Calculated properties

ordered TiGe$_{0.5}$Si$_{1.5}$ (Pmm2, orthorhombic) by BEEF-vdW -> density of states within about 0.2 eV of the Fermi level 0.491 states/eV per atom